Calculated properties

[rev-vdW-DF2] the reaction CH3OH* → CH3* + OH* on Mo(110) precovered with 10.7 F per nm², 1.12 nm² cell (remark: this method missed its lab check on clean surfaces' barriers; the layer rearranges into a lower form than its reference; the layer has a lower arrangement that the search missed; counts from the reactant's rearranged layer; the top may be too high, as its layer is in a higher form than the reactant's): activation energy from the adsorbed reactant = 1.24 eV
[RPBE//rev-vdW-DF2] C–H bond scission of adsorbed CH to C* and H* on Ru(10-15): activation energy from the adsorbed reactant = 0.92 eV
[r2SCAN+rVV10//rev-vdW-DF2] CH3CH2CH2CH2* → CH3CH2CH2CH* + H* on N/Ti-terminated TiN(100) (remark: the same calculation in rev-vdW-DF2 missed its lab check): activation energy from the adsorbed reactant = 2.17 eV
[r2SCAN+rVV10//rev-vdW-DF2] reaction IrO(EtCp)* → IrO* + (EtCp)* on Ir(111) (remark: the same calculation in rev-vdW-DF2 missed its lab check; a much lower path may exist; DFT didn't follow the whole path): activation energy from the adsorbed reactant = 1.07 eV
[r2SCAN+rVV10//rev-vdW-DF2] scission of surface-bound Al(C2H5)3Cl into surface-bound Al(C2H5)2Cl and C2H5 on the Al termination of θ-CuAl2(001) (remark: the same calculation in rev-vdW-DF2 missed its lab check): activation energy from the adsorbed reactant = 0.41 eV
[RPBE//rev-vdW-DF2] formation of Al(N(CH3)2)F* and N(CH3)2* from Al(N(CH3)2)2F* on the RuAl(100) slab terminated by Al atoms: activation energy from the adsorbed reactant = 1.16 eV, transition-state level on the energy profile, with the gas-phase reactant as zero = -0.77 eV
[optB88-vdW//rev-vdW-DF2] CH3CH(CH3)OH* → CH3CH(CH2)OH* + H* on Rh(111) precovered with 3.0 PF3/nm², lateral cell area: 1.01 nm² (remark: the same calculation in rev-vdW-DF2 missed its lab check on clean surfaces' barriers): activation energy from the adsorbed reactant = 0.91 eV, transition-state destabilization relative to the clean surface, both energies referenced to the gas (positive = less stable) = -0.12 eV
[optB88-vdW//rev-vdW-DF2] elementary step N2_ads → 2 N_ads at the Al-terminated Al3Ti(110) surface (remark: the same calculation in rev-vdW-DF2 missed its lab check): activation energy from the adsorbed reactant = 0.25 eV, transition-state level on the energy profile, with the gas-phase reactant as zero = -0.54 eV